Calculated properties

GAM run on BiKSr (10-10) [P63/mmc], 20.4 Å film (remark: doubtful: it includes the strain energy of another functional's geometry) finished: surface energy = 0.60 J/m2
HSE06 run on InAlSe2 [C2/c], (001) surface, 7.4 Å film finished: surface energy = 0.42 J/m2
r2SCAN+rVV10 run on Co2Si2W (1 0 0) [I4/mmm], 3.5 Å film finished: surface energy = 2.53 J/m2
HISS run on Sn2Te5 (1 0 0) [C2/m], 11.7 Å film (remark: doubtful: it includes the strain energy of another functional's geometry) finished: surface energy = 0.06 J/m2
PBEsol run on CaV3O8 [C2/m], (110) surface, 4.7 Å film finished: surface energy = 0.43 J/m2
PBEsol run on hexagonal delafossite CuO2Y (11-20), 7.0 Å film finished: surface energy = 1.01 J/m2
BEEF-vdW run on CaSr2 (1 1 0) [I4/mmm], 14.5 Å film (remark: doubtful: it includes the strain energy of another functional's geometry) finished: surface energy = 0.40 J/m2
SG4 run on ZrPtIn [F-43m], (110) surface, 9.0 Å film (remark: doubtful: it includes the strain energy of another functional's geometry) finished: surface energy = 1.55 J/m2
PBEsol run on Tl2ZrF6 [P-3m1], (10-10) surface, 21.0 Å film finished: surface energy = 0.11 J/m2
LDA run on LaMg8 (1 1 0) [I4/mmm], 6.8 Å film (remark: doubtful: it includes the strain energy of another functional's geometry) finished: surface energy = 0.78 J/m2
MACE-MPA-0 (machine-learned potential) run on Ge2LaMnTi (1 0 0) [I-4m2], 8.1 Å film finished: surface energy = 1.43 J/m2
HSE06 run on Mg4PtSi2 [R-3m], (11-20) surface, 8.8 Å film (remark: doubtful: it includes the strain energy of another functional's geometry) finished: surface energy = 0.93 J/m2
r²SCAN run on Sc2CoAs [Amm2], (010) surface, 10.7 Å film finished: surface energy = 1.35 J/m2
PBEsol run on IrCoCuAl [F-43m], (110) surface, 6.2 Å film finished: surface energy = 2.23 J/m2
vdW-DF2 run on Co3RhRu3 (11-20) [R3m], 5.2 Å film (remark: doubtful: it includes the strain energy of another functional's geometry) finished: surface energy = 1.96 J/m2
PET-OMat-S (machine-learned potential) run on CuFePd2 (1 0 0) [I4/mmm], 9.7 Å film finished: surface energy = 1.67 J/m2